Computed values

[PET-OMAD-S+D3(BJ) (machine-learned potential)] Ga3InSb4 [I-42m, tetragonal]: bulk modulus = 50 GPa
[DFT (PBEsol)] Co4Ga3Ge [P4/mmm, tetragonal]: bulk modulus = 193 GPa
[PET-OMat-S (machine-learned potential)] CdGeK2Se4 [I-42m, tetragonal]: bulk modulus = 20 GPa
[PET-MAD-S 1.6+D3(BJ) (machine-learned potential)] HgMg3S4 [R3m]: bulk modulus = 59 GPa